Crystal	Symmetry	System	Functional	Greatest distance moved by any host atom [Å]
Sr$_2$PdIn$_2$Sn$_4$	I4/mmm, no. 139	neutral antisite In on the Sn sublattice, cell size N$_{atoms}$ = 36	r²SCAN	0.096
Sr$_2$Mg$_3$GaSn$_4$	P$\bar{4}$m2, no. 115	neutral B at an interstitial site, cell size N$_{atoms}$ = 30	r²SCAN	0.862